With HSE06@PBE, we obtain for ZrSi$_2$N$_4$ (P2$_1$/m) a calculated smallest direct gap of 3.286 eV.